a tunnelling model on HSE06 + spin-orbit coupling predicts that B for Si in plane 1 (site 3, with 4 Ti and 2 Si as neighbours) at a contact of amorphous Ti0.50Si0.50 on Si, sample 7 has a log10 of the contact resistivity in Ω cm² of -8.71.

r2SCAN (VASP, relaxed, force limit: 0.015, mesh: 3, spin orbit: False) gives the Si¹⁺–O–C hop of germanium, with carbon in place of Si²⁺, in model A of the interface between (110) silicon and SiO2 (crossing path 10, Si–O–Si bond angle of 139°) subjected to +4.2% strain a migration barrier of 1.48 eV.

HSE06 (CP2K, on relaxed structures, auxiliary basis: admm-tz2p, force limit: 0.02) predicts that H hopping along Si⁰-Si³⁺-O at a Si(001)/SiO2 interface, model B (entry 54: Si-Si 2.34 Å, Si-O-Si 153°) has a migration barrier of 1.26 eV.

HSE06 (our DFT code, free layers: 2, k points: 16, layers: 4) gives oxygen on Rh(111) at +1.5% strain a O adsorption energy at 1/4 ML of -2.07 eV and a change in work function at 1/4 ML of 0.85 eV.

r2SCAN (our DFT code, on a learned potential's structure, mesh ang: 32) predicts that a Σ5(210) Mo GB with O_Mo at the compressed site has a segregation energy per defect of -2.95 eV.

r2SCAN (our DFT code, on VASP's structure, k points: 4) gives the sulfur impurity occupying silicon site 1 in plane 2, surrounded by 4 Si, at an amorphous Ti0.50Si0.50 contact on silicon (sample 19) a segregation energy from the bulk of -2.15 eV and a shift of the electron barrier of -0.300 eV.

BEEF-vdW (VASP) gives O/Mo(110) (300 L O2 at 600 K) an adsorption energy of the last O atoms of -3.06 eV and a mean O adsorption energy of -3.61 eV.

the mean of r2SCAN and BEEF-vdW gives O2 on bare Mo_ML/W(110) a O2 dissociation barrier of 0.00 eV, a O2 dissociative adsorption energy of -8.33 eV and a work function before O2 arrives of 4.67 eV.